Computed values

formula & space group & case & functional & remark & result \\
\hline
the aqueous equilibrium [Fe(H2O)6]²⁺ + C10H12N2O8⁴⁻ ⇌ [Fe(C10H12N2O8)]²⁻ + 6 H2O & - & ligand, in any protonation state: ethylenediaminetetraacetate & r2SCAN-D4/SMD//B3LYP-D4 with 12 explicit outer waters & the same calculation in ωB97M-V/SMD missed its lab check; the method's mean absolute error on like measurements is 2.9 log units & log₁₀ K$_{bind}$ (25 °C) 33.1 \\
adsorbate-free m-ZrO$_{2}$(-111) & - & reaction Zr(OiPr)* + iPrOH(g) → Zr(OiPr)2* + H* (on O) at a top Zr atom (originally bonded to 6 O), A = 1.33 nm² per surface cell & ωB97M-V//r2SCAN+rVV10 & not checked against measurements & reaction energy of the ligand's uptake -1.79 eV \\
indium phosphide & F-43m & ordered substitutional alloy with Si occupying 1/8 of the P sites, neutral In$_{8}$P$_{7}$Si supercell, space group F-43m, uniaxial tension along [111], all other stress components relaxed & DFT-PBEsol & - & Cauchy stress at 1% tensile strain 0.77 GPa; Cauchy stress at 2.5% tensile strain 1.99 GPa; Cauchy stress at 5% tensile strain 4.16 GPa; Cauchy stress at 7.5% tensile strain 6.40 GPa; Cauchy stress at 10% tensile strain 8.50 GPa; Cauchy stress at 12.5% tensile strain 10.3 GPa \\
the reactant complex of the gas-phase ligand exchange Rh(acac)(cod) + AlCl3 → Rh(cod)Cl + Al(acac)Cl2 & - & singlet; acac: acetylacetonate, cod: 1,5-cyclooctadiene & ωB97M-V//ωB97X-D3(BJ) & not checked against measurements & H − H(separated reactants) at 298 K -153.7 kJ mol⁻¹ \\